Simulation summary

HSE06 on r2SCAN geometries gives a Ga atom (bonded to 4 O and 1 H; to 4 O without the defect; 1.80 Å from the defect) at interstitial H (charge -1; as H on metal; nearest metals Zn at 1.7 Å, Ga at 1.8 Å, Zn at 2.7 Å, Ga at 2.9 Å and Zn at 3.0 Å) in non-crystalline InGaZnO4 (remark: such values missed their lab check; a learned potential made the glass; usually not the lowest form at this charge) a ⁷¹Ga quadrupole coupling constant (C_Q) of 20.9 MHz.
HSE06 on r2SCAN geometries predicts that a Ga atom (bonded to 5 O at 1.87 to 2.14 Å) in non-crystalline Ga2O3 (pristine, quenched model 3) (remark: such values missed their lab check; a learned potential made the glass) has a ⁷¹Ga quadrupole coupling constant (C_Q) of -18.2 MHz.